DFT results

At the BEEF-vdW level, a (10-11)-oriented GaIn2Sr4 surface (space group R-3m) (4.8 Å slab) shows a D(E) averaged from about 0.2 eV below to about 0.2 eV above E_F of 1.675 states/eV per atom.
According to vdW-DF3-opt1, a (10-10)-oriented Sn2Al3CoSc3 surface (space group P-62m) (6.0 Å slab) (remark: doubtful: it includes the strain energy of another functional's geometry) has a surface energy σ of 1.2 J m⁻².
At the B3PW91 level, MgTl2ZnF6 (space group Fm-3m) shows a calculated max. energy gap near E_F of 5.544 eV and a calculated E_gap (HOMO-LUMO) of 5.544 eV.
At the r2SCAN level, a (100)-oriented BiBa2 surface (space group I4/mmm) (5.2 Å slab) shows a mean NN distance of 3.521 angstrom, a slab thickness between the outermost nuclei of 5.123 angstrom and a minimum interatomic distance of 3.472 angstrom.